We ran r2SCAN+rVV10 on a free-standing (110) slab of polar orthorhombic (Pca21) HfO₂ with 8 cation layers (polar axis c, with 1 × (O replaced by 2 Cl) on each face per 36 Å² cell) (remark: not checked against measurements) and found that its mean cation Bader charge in cation layer 1 (counted from the surface, mean of both faces) is 2.60 e, its mean cation Bader charge in cation layer 2 (counted from the surface, mean of both faces) is 2.64 e, its mean cation Bader charge in cation layer 3 (counted from the surface, mean of both faces) is 2.66 e and its mean cation Bader charge in cation layer 4 (counted from the surface, mean of both faces) is 2.66 e.
When a free-standing (11-20) film of 6 cation layers cut from α (corundum, R-3c) Al2O3 (indexed on a 4.8 × 4.8 × 13.0 Å cell, at +2% biaxial strain, bare) is calculated with r2SCAN+rVV10 (remark: not checked against measurements), the mean cation Bader charge in cation layer 1 (counted from the surface, mean of both faces) is 2.50 e, the mean cation Bader charge in cation layer 2 (counted from the surface, mean of both faces) is 2.52 e and the mean cation Bader charge in cation layer 3 (counted from the surface, mean of both faces) is 2.52 e.
When a freestanding Hf₀.₅Zr₀.₅O₂ membrane with (110) faces and 8 cation layers, derived from the monoclinic P21/c polymorph (Hf and Zr in alternate planes, at -1.5% biaxial strain, bare) is calculated with r2SCAN+rVV10 (remark: not checked against measurements), the mean cation Bader charge in cation layer 1 (counted from the face with the higher vacuum level) is 2.58 e, the mean cation Bader charge in cation layer 2 (counted from the face with the higher vacuum level) is 2.64 e, the mean cation Bader charge in cation layer 3 (counted from the face with the higher vacuum level) is 2.66 e, the mean cation Bader charge in cation layer 4 (counted from the face with the higher vacuum level) is 2.66 e, the mean cation Bader charge in cation layer 5 (counted from the face with the higher vacuum level) is 2.66 e and the mean cation Bader charge in cation layer 6 (counted from the face with the higher vacuum level) is 2.66 e.
We ran r2SCAN+rVV10 on a free-standing (100) film of 8 cation layers cut from tetragonal (P42/nmc) ZrO2 (indexed on a 3.6 × 3.6 × 5.2 Å cell, with 1 HCl taken up on each face per 37 Å² cell) (remark: not checked against measurements) and found that its mean cation Bader charge in cation layer 1 (counted from the surface, mean of both faces) is 2.62 e, its mean cation Bader charge in cation layer 2 (counted from the surface, mean of both faces) is 2.69 e, its mean cation Bader charge in cation layer 3 (counted from the surface, mean of both faces) is 2.68 e and its mean cation Bader charge in cation layer 4 (counted from the surface, mean of both faces) is 2.69 e.
We ran r2SCAN+rVV10 on a free-standing (10-10) film of 3 cation layers cut from hexagonal (P-3m1) La2O3 (indexed on a 3.9 × 3.9 × 6.1 Å cell, bare) (remark: not checked against measurements) and found that its mean cation Bader charge in cation layer 1 (counted from the surface, mean of both faces) is 2.05 e and its mean cation Bader charge in cation layer 2 (counted from the surface, mean of both faces) is 2.08 e.
When a free-standing α-PbO₂-type (Pbcn) GeO₂(001) slab with 5 cation layers (indexed on a 4.3 × 5.3 × 4.8 Å cell, bare) is calculated with r2SCAN+rVV10 (remark: not checked against measurements), the mean cation Bader charge in cation layer 1 (counted from the surface, mean of both faces) is 2.46 e, the mean cation Bader charge in cation layer 2 (counted from the surface, mean of both faces) is 2.58 e and the mean cation Bader charge in cation layer 3 (counted from the surface, mean of both faces) is 2.58 e.
When a free-standing (0001) film of 7 cation layers cut from wurtzite (P63mc) AlN (bare) is calculated with r2SCAN+rVV10 (remark: not checked against measurements; it may have no barrier to the lower form; only metastable), the mean cation Bader charge in cation layer 1 (counted from the polarization's positive face) is 2.09 e, the mean cation Bader charge in cation layer 2 (counted from the polarization's positive face) is 2.42 e, the mean cation Bader charge in cation layer 3 (counted from the polarization's positive face) is 2.42 e, the mean cation Bader charge in cation layer 4 (counted from the polarization's positive face) is 2.42 e, the mean cation Bader charge in cation layer 5 (counted from the polarization's positive face) is 2.42 e and the mean cation Bader charge in cation layer 6 (counted from the polarization's positive face) is 2.42 e.
When a freestanding (10-10)-oriented film of wurtzite ZnO (P63mc, 6 cation layers thick) (2×1 cell, with 1 × (O added as a peroxide) on each face per 34 Å² cell) is calculated with r2SCAN+rVV10 (remark: not checked against measurements), the mean cation Bader charge in cation layer 1 (counted from the surface, mean of both faces) is 1.26 e, the mean cation Bader charge in cation layer 2 (counted from the surface, mean of both faces) is 1.27 e and the mean cation Bader charge in cation layer 3 (counted from the surface, mean of both faces) is 1.27 e.